Simulation summary

| crystal | space group | system | theory | remark | result |
|---|---|---|---|---|---|
| BaAgGaGe2 | I-4m2, #119 | (100) face, film thickness 9.2 Å | r2SCAN | - | vacuum work function 3.38 eV |
| Sc3Pt2Ag3 | P-62m | (10-10) surface, 18.8 Å film | rev-vdW-DF2 | - | near-Fermi-level density of states (DOS, window half-width ≈ 0.2 eV) 0.697 states/eV per atom |
| PtAu3 | Pmmm, #47 | (110) face, film thickness 9.3 Å | TM | - | calculated VBM–CBM gap 0.00 eV |
| GdScGe | I4/mmm | (100) surface, 8.4 Å film | PBEsol | - | avg. NN distance rNN 2.860 Å; z_max − z_min of the slab's atomic positions 6.865 Å; minimum interatomic distance 2.721 Å |
| CsMnBiCl6 | P312, #149 | (11-20) face, film thickness 6.8 Å | HSE06 | - | electron affinity 2.90 eV |
| A15 Mo3Ge | Pm-3n | Pd substituting for Ge, 1 in 8 | HISS | - | near-Fermi-level density of states (DOS, window half-width ≈ 0.4 eV) 0.378 states/eV per atom |
| Cu4MnSe4 | I-42m | (001) surface, 5.6 Å film | PBEsol | - | calculated VBM–CBM gap 0.00 eV |
| ordered Cd0.6Zn0.4S | Imm2, #44 | (100) face, film thickness 5.9 Å | LDA | doubtful: it includes the strain energy of another functional's geometry | surface formation energy 0.67 J m-2 |